First-principles data

The initial uptake of HfCl4 after the inhibitor (dimethylamino)trimethylsilane (100 Pa; a layer with a one-molecule gap in each cell wherever it stays) on bare Cu(111) versus amorphous HfO2 with 6.7 OH per nm² (precursor at 10 Pa) was studied in transition-state theory on optB88-vdW//r2SCAN+rVV10 (no better than guessing on published processes) (remark: r2SCAN+rVV10 missed its lab check on sticking probabilities; first steps on ideal surfaces, not a film's selectivity; one patch of a glass that a learned potential made; the limits are for a further step that takes 1 s or no time; this approach missed its lab check on selectivity; uptake on HfO2 may be too high), where its log10 uptake-rate ratio, Cu(111) over HfO2, at 150 °C (lower bound) equals -8.1, its log10 uptake-rate ratio, Cu(111) over HfO2, at 250 °C (lower bound) equals -9.6, its upper bound on log10 of the uptake-rate ratio, Cu(111) to HfO2, at 150 °C equals 0.0 and its upper bound on log10 of the uptake-rate ratio, Cu(111) to HfO2, at 250 °C equals 0.0.